First-principles data

When a (100)-oriented surface of indium gallium antimonide In4GaSb5 [Imm2, #44] (4.6 Å thick layer) is calculated with PW91, the calculated smallest direct gap is 1.301 eV. As measured, bulk Ga0.2In0.8Sb (alloy, F-43m) has a band gap of 0.23 eV (polycrystal, 300 K, electrical and optical).